Computed values

Calculations on BaMgAs2 in I4/mmm with r2SCAN+rVV10 yield a mean Bader basin volume V_Bader of Ba of 27.6 Å3, a mean Bader basin volume V_Bader of Mg of 6.4 Å3 and a mean Bader basin volume V_Bader of As of 36.2 Å3.